{"formula": "Br/Si(100)-(2×1) (two Br per dimer, one on each atom)", "case": "one impact of a neutral 50 eV Ar atom, incident at 75° from the normal, on a line that passes 1.68 Å from Br 2.1 Å above the top and 0.29 Å from Br 2.1 Å above the top, slab at 0 K, depths below the host's highest atom, negative above it", "xc": "r2SCAN molecular dynamics", "remark": "one trajectory, not a mean", "slab KE at t = 0.8 fs [eV]": 0.00, "slab KE at t = 5 fs [eV]": 0.00, "slab KE at t = 9.2 fs [eV]": 0.00, "slab KE at t = 13.4 fs [eV]": 0.00, "slab KE at t = 17.6 fs [eV]": 0.00, "slab KE at t = 21.7 fs [eV]": 0.00}
{"formula": "uncovered W(100) substrate", "case": "one impact of a neutral 25 eV He atom, incident along the normal, on a line that passes 1.41 Å from W at the top and 1.74 Å from W at the top, slab at 0 K, depths below the host's highest atom, negative above it", "xc": "r2SCAN molecular dynamics", "remark": "one trajectory, not a mean", "slab KE at t = 12.4 fs [eV]": 0.15, "slab KE at t = 13.4 fs [eV]": 0.43, "slab KE at t = 21.9 fs [eV]": 2.70, "slab KE at t = 29.8 fs [eV]": 4.10, "slab KE at t = 34.1 fs [eV]": 3.67, "slab KE at t = 40.3 fs [eV]": 2.95}